Calculated properties

- rhombohedral CCrNNb (space group No. 160), tin-for-niobium substitution, site fraction 1/7: HSE06 near-Fermi-level density of states (DOS, window half-width ≈ 0.4 eV) 0.130 states/eV per atom, spin polarization P close to the Fermi level -82.04 %, net μ_spin per cell 15 Bohr magnetons, maximum local spin moment 2.525 Bohr magnetons